formula  space group  theory  result
Ag$_{3}$Cu  No. 187  r²SCAN  lattice constant a 2.832 Å; lattice constant c 9.195 Å; density 10.06 g/cm³; mean distance to the nearest neighbour 2.738 Å; shortest distance between two atoms 2.707 Å
ScFe$_{6}$Sn$_{6}$  No. 191  GGA-PBEsol  lattice constant a 5.281 Å; lattice constant c 8.745 Å